Calculated properties

Within r2SCAN with HSE06 band edges, the point defect Sc_{Be} in orthorhombic Be2PN3 (Cmc21, #36) (remark: further charges may be stable) is found to have an ε(+/-) − E_v of 5.11 eV and an E_c − ε(+/-) of 1.22 eV. The point defect Mg_{In} in orthorhombic Mg2InSbN4 (Pmn21, #31) was studied in HSE06, where its ε(0/-) − E_v equals 0.41 eV and its E_c − ε(0/-) equals 1.84 eV. Within HSE06, Tl vacancy in Tl3VSe4 (I-43m) (remark: further charges may be stable) is found to have an ε(0/-) − E_v of 0.24 eV and an E_c − ε(0/-) of 2.07 eV. The point defect Vac_{Nb} in monoclinic lithium orthoniobate (P2/c, #13) was studied in HSE06, where its ε(2-/3-) − E_v equals 3.25 eV, its E_c − ε(2-/3-) equals 2.23 eV, its ε(3-/5-) − E_v equals 3.41 eV and its E_c − ε(3-/5-) equals 2.07 eV. Within HSE06, the point defect Si_{P} in orthorhombic ZnSnP14 (Pnma, #62) (8d site (0.02, 0.58, 0.85)) is found to have an ε(+/0) − E_v of 0.33 eV, an E_c − ε(+/0) of 1.55 eV, an ε(0/-) − E_v of 0.57 eV and an E_c − ε(0/-) of 1.31 eV. Within PBE0, the N_{O}-Cu_{i} complex in α-aluminum oxide is found to have an ε(3+/2+) − E_v of 1.01 eV, an ε(2+/+) − E_v of 1.98 eV and an ε(+/0) − E_v of 4.19 eV. Within r2SCAN with HSE06 band edges, the point defect Vac_{Na} in orthorhombic Na2LuMoO4(PO4) (Ibca, #73) is found to have an ε(0/-) − E_v of 1.40 eV and an E_c − ε(0/-) of 4.31 eV. Within HSE06, the point defect S_{i} in hexagonal zirconium(IV) sulfide (P63mc, #186) is found to have an ε(2+/0) − E_v of 0.61 eV, an E_c − ε(2+/0) of 1.17 eV, an ε(0/2-) − E_v of 1.74 eV and an E_c − ε(0/2-) of 0.04 eV. Within HSE06, the point defect Li_{Cd} in tetragonal Mg2CdZnO4 (I-42m, #121) (remark: further charges may be stable) is found to have an ε(0/-) − E_v of 0.72 eV and an E_c − ε(0/-) of 2.26 eV. Within r2SCAN with HSE06 band edges, the point defect H_{i} in w-boron nitride (remark: further charges may be stable) is found to have an ε(+/-) − E_v of 3.71 eV and an E_c − ε(+/-) of 2.83 eV. The point defect Vac_{As} in orthorhombic cesium tetrathioarsenate (Pnma, #62) was studied in r2SCAN+rVV10 with HSE06 band edges, where its ε(2+/+) − E_v equals 0.12 eV, its E_c − ε(2+/+) equals 3.36 eV, its ε(+/-) − E_v equals 2.37 eV, its E_c − ε(+/-) equals 1.10 eV, its ε(-/3-) − E_v equals 3.35 eV and its E_c − ε(-/3-) equals 0.13 eV. Cr on Nb's site in Bi7Nb3O18 (P1) (site 1a at 0.83 0.64 0.79) was studied in HSE06, where its ε(+/0) − E_v equals 0.48 eV, its E_c − ε(+/0) equals 2.77 eV, its ε(0/-) − E_v equals 0.99 eV, its E_c − ε(0/-) equals 2.27 eV, its ε(-/2-) − E_v equals 1.30 eV and its E_c − ε(-/2-) equals 1.95 eV. The point defect Vac_{F} in tetragonal BaCuSeF (P4/nmm, #129) was studied in r2SCAN with HSE06 band edges, where its ε(+/0) − E_v equals 1.67 eV and its E_c − ε(+/0) equals 0.88 eV. A K antisite on the Zn site in K₄ZnAs₂ (R-3m) was studied in DD-RSH-CAM, where its ε(0/-) − E_v equals 1.93 eV and its E_c − ε(0/-) equals 0.14 eV. Within HSE06, Cu on Zn's site in ZnTe (P63mc) (site 2b at 1/3 2/3 0.12) (remark: further charges may be stable) is found to have an ε(0/-) − E_v of 0.30 eV and an E_c − ε(0/-) of 2.02 eV. In the lab, ZnTe (F-43m) shows a defect level above the valence band of 148 meV (for Cu, acceptor) and a defect level above the valence band of 0.15 eV (for Cu, acceptor, Zn site). The point defect F_{Se} in orthorhombic BaCu2Se2 (Pnma, #62) (on the 4c site with fractional coordinates (0.34, 0.25, 0.46)) was studied in HSE06, where its ε(+/-) − E_v equals 1.45 eV and its E_c − ε(+/-) equals 0.24 eV. The point defect Sb_{Sn} in monoclinic SnSiSe3 (P21/c, #14) was studied in r2SCAN+rVV10 with HSE06 band edges (remark: further charges may be stable), where its ε(+/-) − E_v equals 1.38 eV and its E_c − ε(+/-) equals 0.83 eV. Interstitial H in AgCu2SbS4 (I-42m) was studied in r2SCAN with HSE06 band edges (remark: further charges may be stable), where its ε(+/-) − E_v equals 0.53 eV and its E_c − ε(+/-) equals 0.18 eV. Within r2SCAN with HSE06 band edges, N on O's site in SrO3 (Aea2) (site 4a at 0 0 0.47) is found to have an ε(+/0) − E_v of 1.21 eV, an E_c − ε(+/0) of 3.27 eV, an ε(0/-) − E_v of 3.06 eV and an E_c − ε(0/-) of 1.43 eV. The Sn_{Ga}-Vac_{Ga} complex in wurtzite gallium(III) nitride was studied in r²SCAN, where its ε(+/0) − E_v equals 0.37 eV, its ε(0/-) − E_v equals 1.02 eV and its ε(-/2-) − E_v equals 1.44 eV. Within HSE06, the point defect Vac_{Ag} in monoclinic AgAuTeSe3 (P21/m, #11) is found to have an ε(0/-) − E_v of 0.02 eV and an E_c − ε(0/-) of 0.21 eV. Within r2SCAN with HSE06 band edges, the point defect Mo_{Nb} in R-niobium(V) oxide (remark: further charges may be stable) is found to have an ε(+/0) − E_v of 2.80 eV and an E_c − ε(+/0) of 0.92 eV. The point defect Co_{Mg} in monoclinic Mg2CdSe3 (Cc, #9) (crystallographic site 4a located at 0, 0.08, 0) was studied in r2SCAN+rVV10 with HSE06 band edges, where its ε(+/0) − E_v equals 0.34 eV, its E_c − ε(+/0) equals 2.54 eV, its ε(0/-) − E_v equals 2.80 eV and its E_c − ε(0/-) equals 0.08 eV. The point defect Eu_{Pb} in orthorhombic PZT 20/80 (Cmm2, #35) (Wyckoff position 4e at (0, 0.2, -0.01)) was studied in r2SCAN with HSE06 band edges, where its ε(+/0) − E_v equals 1.62 eV and its E_c − ε(+/0) equals 1.59 eV.